{"formula": "rhombohedral lanthanum aluminium oxide", "sg": "R-3c, No. 167", "case": "scandium replacing aluminum (Sc_Al), charge 0, atom: O with 1 Al at 1.84 Å, 1 Sc at 2.03 Å and 4 La at 2.49 to 2.97 Å, 2.0 Å from the defect", "xc": "r2SCAN ΔSCF", "remark": "such values missed their lab check", "core-level O 1s binding-energy shift (relative to the perfect crystal) [eV]": -0.14, "initial-state part of the O 1s shift (relative to the perfect crystal) [eV]": -0.02, "final-state (screening) part of the O 1s shift (relative to the perfect crystal) [eV]": -0.12}
{"formula": "non-crystalline In2O3", "case": "O atom (of a hydroxyl; neighbours In at 2.15 Å (which has 6 O), In at 2.25 Å (6 O), In at 2.27 Å (6 O); H at 0.992 Å; 0.99 Å from the defect) at interstitial H (charge +1; as a hydroxyl; nearest metals In at 2.6 Å, In at 2.6 Å, In at 2.6 Å, In at 2.7 Å and In at 2.8 Å)", "xc": "HSE06 ΔSCF on r2SCAN geometries", "remark": "a learned potential made the glass; without the cell's charged background, about 0.2 eV higher per unit of positive charge", "core-level O 1s binding-energy shift (relative to its element's mean in the defect-free film) [eV]": 1.91}
{"formula": "interface model of monoclinic HfO2(001) on a-SiO2", "case": "O atom (bonded to 1 H at 0.97 Å and 2 Si at 1.71 to 1.76 Å; bonded to the added H; 2.4 Å into the amorphous SiO2 from the interface) at interstitial H (charge +1; 3.3 Å into the amorphous SiO2 from the interface) in a stack", "xc": "HSE06 ΔSCF", "remark": "atoms' shifts narrowly missed their lab check; one small model of the interface; includes this model's interface dipole", "core-level O 1s binding-energy shift (relative to the mean line inside the monoclinic HfO2 without the defect) [eV]": 5.56}
{"formula": "θ-TaN(0001), with a full layer of NH in the places of the next N", "case": "O atom (in ClMoO2; bonded to Mo; accepting 2 H bonds from N; one of 2 alike) of the adsorbed product of the step N-H* + MoO2Cl2 → N-MoO2Cl* + HCl, coverage = 1.12/nm2", "xc": "RPBE ΔSCF on r2SCAN+rVV10 geometries", "remark": "not checked against measurements; an idealized termination; the program warned about the relaxation's electronic state; the slab is probably too thin, so it may be 0.4 eV off; the product may have lower forms", "core-level O 1s binding-energy shift (relative to O bonded to Mo in gaseous MoO2Cl2, after adding the adsorbate-free surface's work function) [eV]": -5.64}
{"formula": "hexagonal germanium(IV) oxide", "case": "complex formed by a germanium vacancy and an interstitial hydrogen atom (V_Ge–H_i), charge -3, atom: O with 1 Ge at 1.69 Å, 1.5 Å from the defect", "xc": "HSE06 ΔSCF on r2SCAN geometries", "remark": "such values missed their lab check; an unsure alignment", "core-level O 1s binding-energy shift (relative to the perfect crystal) [eV]": -3.99}
{"formula": "β-Ga2O3(-201) capped with amorphous Al2O3", "case": "O atom (bonded to 2 Al at 1.80 to 1.83 Å and 1 Ga at 1.95 Å; 2.6 Å from the defect's centre; 1.2 Å into the amorphous Al2O3 from the interface) at an O vacancy (charge 0; 0.8 Å into the β-Ga2O3 from the interface) in a stack", "xc": "PBEsol ΔSCF on HSE06 geometries", "remark": "atoms' shifts narrowly missed their lab check; one small model of the interface; the glass has partly ordered; includes this model's interface dipole", "core-level O 1s binding-energy shift (relative to the mean line inside the β-Ga2O3 without the defect) [eV]": 0.93, "initial-state part of the O 1s shift (relative to the mean line inside the β-Ga2O3 without the defect) [eV]": 0.57, "final-state (screening) part of the O 1s shift (relative to the mean line inside the β-Ga2O3 without the defect) [eV]": 0.36}
{"formula": "amorphous Al2O3 on amorphous InGaZnO4", "case": "O atom (bonded to 1 Al at 1.77 Å, 1 Ga at 1.94 Å and 1 In at 2.19 Å; 2.3 Å from the defect's centre; 0.2 Å into the amorphous InGaZnO4 from the interface) at an O vacancy (charge 0; 0.2 Å into the amorphous InGaZnO4 from the interface) in a stack", "xc": "HSE06 ΔSCF", "remark": "atoms' shifts narrowly missed their lab check; one small model of the interface", "core-level O 1s binding-energy shift (relative to the mean line inside the amorphous InGaZnO4 without the defect) [eV]": -0.16}
{"formula": "amorphous 3:2:1 indium-gallium-zinc oxide", "case": "O atom (neighbours Zn at 2.09 Å (which has 4 O), In at 2.10 Å (7 O), In at 2.13 Å (5 O), In at 2.14 Å (6 O); 3.76 Å from the defect) at interstitial H (charge -1; as H on metal; nearest metals Zn at 1.7 Å, Zn at 1.8 Å, Ga at 3.1 Å, Zn at 3.1 Å and Ga at 3.2 Å)", "xc": "HSE06 ΔSCF on r2SCAN geometries", "remark": "not checked against measurements; a learned potential made the glass; usually not the lowest form at this charge; without the cell's charged background, about 0.2 eV higher per unit of positive charge", "core-level O 1s binding-energy shift (relative to its element's mean in the defect-free film) [eV]": -0.80}
{"formula": "Si4O5N2 on Si(001)", "case": "O atom (bonded to 3 Si at 1.77 to 1.93 Å; 2.6 Å from the defect's centre; 0.6 Å into the Si from the interface) at interstitial H (charge +1; 0.1 Å into the Si from the interface) in a stack", "xc": "r2SCAN ΔSCF on HSE06 geometries", "remark": "atoms' shifts narrowly missed their lab check; one small model of the interface; includes a wider rearrangement of the stack; atoms move off their sites", "core-level O 1s binding-energy shift (relative to the same atom without the defect) [eV]": 1.80}
{"formula": "SiO2/4H-SiC(1-100)", "case": "O atom (bonded to 2 Si at 1.63 to 1.64 Å with an angle of 157°; 2.2 Å from the defect's centre; 3.5 Å into the amorphous SiO2 from the interface) at an O vacancy (charge 0; 2.6 Å into the amorphous SiO2 from the interface) in a stack", "xc": "HSE06 ΔSCF", "remark": "atoms' shifts narrowly missed their lab check; one small model of the interface", "core-level O 1s binding-energy shift (relative to the mean line inside the amorphous SiO2 without the defect) [eV]": -0.26}
{"formula": "amorphous ZrO2 on amorphous Al2O3", "case": "O atom (bonded to 3 Al at 1.73 to 1.88 Å; 1.8 Å from the defect's centre; 4.8 Å into the amorphous Al2O3 from the interface) at an O vacancy (charge +2; 4.2 Å into the amorphous Al2O3 from the interface) in a stack", "xc": "PBEsol ΔSCF on HSE06 geometries", "remark": "atoms' shifts narrowly missed their lab check; one small model of the interface; includes a wider rearrangement of the stack", "core-level O 1s binding-energy shift (relative to the same atom without the defect) [eV]": 0.38, "initial-state part of the O 1s shift (relative to the same atom without the defect) [eV]": 0.45, "final-state (screening) part of the O 1s shift (relative to the same atom without the defect) [eV]": -0.07}
{"formula": "HfO2/SiO2 on Si(001)", "case": "O atom (bonded to 3 Hf at 2.04 to 2.18 Å; 2.2 Å from the defect's centre; 2.9 Å into the amorphous HfO2 from the SiO2/HfO2 interface nearest the channel's upper face) at an O vacancy (charge +2; 1.1 Å into the amorphous HfO2 from the SiO2/HfO2 interface nearest the channel's upper face) in a stack", "xc": "r2SCAN ΔSCF on HSE06 geometries", "remark": "atoms' shifts narrowly missed their lab check; one small model of the interface; includes a wider rearrangement of the stack; a final state kept from drawing electrons into an empty level", "core-level O 1s binding-energy shift (relative to the same atom without the defect) [eV]": 0.76}
{"formula": "H-terminated Si(110) (one H per top-layer Si atom)", "case": "O atom (in CH3O2; bonded to C, and to Si of the surface) of reacted HCOOH (turned into CH3O2 (with H from the slab, on Si)), coverage = 0.80/nm2", "xc": "r2SCAN ΔSCF on r2SCAN+rVV10 geometries", "remark": "not checked against measurements; other products may be lower", "core-level O 1s binding-energy shift (relative to O bonded to C in gaseous HCOOH) [eV]": -2.46, "initial-state part of the O 1s shift (relative to O bonded to C in gaseous HCOOH) [eV]": 0.28, "final-state (screening) part of the O 1s shift (relative to O bonded to C in gaseous HCOOH) [eV]": -2.74}
{"formula": "clean m-HfO2(-111)", "case": "O atom (in C11H10Co2O5; bonded to C; one of 3 alike) of the adsorbed product of the step CCTBA → CO* + C11H10Co2O5* (CCTBA dissociates at its Co-C bond), coverage = 0.76/nm2", "xc": "PBEsol ΔSCF on r2SCAN+rVV10 geometries", "remark": "not checked against measurements; the product may have lower forms; less sure, as electrons probably drifted into a level that the hole pulls down", "core-level O 1s binding-energy shift (relative to O bonded to C in gaseous CCTBA) [eV]": -0.62}
{"formula": "clean (110) surface of tungsten", "case": "O atom (in CO; bonded to C, and to 2 W of the surface) of reacted COS (split into CO (on W) and S (on W)), coverage = 0.88/nm2", "xc": "RPBE ΔSCF on r2SCAN+rVV10 geometries", "remark": "not checked against measurements; other products may be lower", "core-level O 1s binding-energy shift (relative to O bonded to C in gaseous COS, after adding the adsorbate-free surface's work function) [eV]": -3.87}
{"formula": "cubic Sc2O3", "sg": "Ia-3", "case": "Zr on Sc's site next to a vacancy of Sc, charge -2, on the Sc site with 6 O at 2.12 Å and the Sc site with 6 O at 2.08 to 2.16 Å, atom: O with 2 Sc at 2.02 to 2.03 Å and 1 Zr at 2.06 Å, 2.1 Å from the defect", "xc": "r2SCAN ΔSCF", "remark": "such values missed their lab check", "core-level O 1s binding-energy shift (relative to the perfect crystal) [eV]": -0.74, "initial-state part of the O 1s shift (relative to the perfect crystal) [eV]": -0.71, "final-state (screening) part of the O 1s shift (relative to the perfect crystal) [eV]": -0.03}
{"formula": "cubic Y2O3", "sg": "Ia-3", "case": "Al on Y's site next to interstitial O, charge +2, on the Y site with 6 O at 2.25 to 2.33 Å, atom: O with 2 O at 1.46 to 1.47 Å and 1 Al at 1.93 Å, part of the defect", "xc": "HSE06 ΔSCF on r2SCAN geometries", "remark": "such values missed their lab check", "core-level O 1s binding-energy shift (relative to the perfect crystal) [eV]": 7.01}
{"formula": "amorphous In-Ga oxide (In:Ga = 1:5)", "case": "O atom (neighbours Ga at 1.82 Å (which has 4 O), Ga at 1.89 Å (5 O), Ga at 1.89 Å (4 O); 3.89 Å from the defect) at interstitial H (charge -1; as H on metal; nearest metals Ga at 1.6 Å, Ga at 2.3 Å, Ga at 2.4 Å, Ga at 2.9 Å and In at 3.2 Å)", "xc": "LAK ΔSCF on r2SCAN geometries", "remark": "not checked against measurements; a learned potential made the glass; usually not the lowest form at this charge; without the cell's charged background, about 0.2 eV higher per unit of positive charge", "core-level O 1s binding-energy shift (relative to its element's mean in the defect-free film) [eV]": 0.05}
{"formula": "hydroxylated hexagonal La2O3(0001), with 10.0 OH per nm²", "case": "surface O atom (bonded to 2 H and 2 La; donating an H bond to Cl, donating an H bond to O; 0.2 Å above the adsorbate-free surface's top heavy atom) beside intact adsorbed HfCl4, coverage 0.83 per nm²", "xc": "r2SCAN ΔSCF on r2SCAN+rVV10 geometries", "remark": "its lab check passed, but had no case like this; one of several forms of this termination; the surface is metastable, as it has a lower form; the substrate's O line converged slowly; a bond of the surface opens; a little less sure, as it converged slowly", "core-level O 1s binding-energy shift (relative to the substrate's own line) [eV]": 3.99, "final-state (screening) part of the O 1s shift (relative to the substrate's own line) [eV]": 1.80}
{"formula": "zircon-type ZrSiO4", "case": "complex formed by phosphorus replacing silicon and an interstitial hydrogen atom (P_Si–H_i), charge -2, atom: O with 2 Zr at 1.93 to 2.04 Å, 2.1 Å from the defect", "xc": "r2SCAN ΔSCF", "remark": "such values missed their lab check", "core-level O 1s binding-energy shift (relative to the perfect crystal) [eV]": -2.66, "initial-state part of the O 1s shift (relative to the perfect crystal) [eV]": -1.97, "final-state (screening) part of the O 1s shift (relative to the perfect crystal) [eV]": -0.69}
{"formula": "clean GaN(10-10)", "case": "O atom (bonded to H and O, and to Ga of the surface) of intact adsorbed H2O2, coverage = 1.01/nm2", "xc": "r2SCAN ΔSCF on r2SCAN+rVV10 geometries", "remark": "not checked against measurements; at best metastable, as a reacted form is lower; less sure, as electrons probably drifted into a level that the hole pulls down", "core-level O 1s binding-energy shift (relative to O bonded to H and O in gaseous H2O2) [eV]": -1.31, "final-state (screening) part of the O 1s shift (relative to O bonded to H and O in gaseous H2O2) [eV]": -3.08}
{"formula": "amorphous 2:3:1 indium-gallium-zinc oxide", "case": "O atom (neighbours Ga at 1.81 Å (which has 4 O), Ga at 1.87 Å (4 O), Zn at 1.92 Å (4 O); 2.65 Å from the defect) at an O vacancy (charge 0; the missing O was bonded to 1 In, 2 Ga and 1 Zn; nearest metals In at 1.6 Å, Ga at 1.7 Å, Ga at 2.3 Å, Zn at 2.8 Å and Ga at 3.4 Å)", "xc": "LAK ΔSCF on r2SCAN geometries", "remark": "not checked against measurements; a learned potential made the glass", "core-level O 1s binding-energy shift (relative to its element's mean in the defect-free film) [eV]": 0.63}
{"formula": "Al2O3-on-silicon system with (001) substrate orientation", "case": "O atom (bonded to 3 Al at 1.80 to 1.90 Å; 1.4 Å from the defect's centre; 4.7 Å into the amorphous Al2O3 from the interface) at an O vacancy (charge +2; 4.3 Å into the amorphous Al2O3 from the interface) in a stack", "xc": "HSE06 ΔSCF", "remark": "atoms' shifts narrowly missed their lab check; one small model of the interface; includes a wider rearrangement of the stack; an unsure alignment", "core-level O 1s binding-energy shift (relative to the mean line inside the amorphous Al2O3 without the defect) [eV]": 0.47}
{"formula": "HfO2-on-silicon system with (001) substrate orientation", "case": "added O atom (bonded to 1 H at 0.99 Å and 1 Si at 1.64 Å with an angle of 115°; 0.8 Å into the amorphous HfO2 from the interface) at a Si dangling bond (backed by three Si) with added OH (charge 0; 0.5 Å into the amorphous HfO2 from the interface) in a stack", "xc": "HSE06 ΔSCF", "remark": "atoms' shifts narrowly missed their lab check; one small model of the interface", "core-level O 1s binding-energy shift (relative to the mean line inside the amorphous HfO2 without the defect) [eV]": 0.74}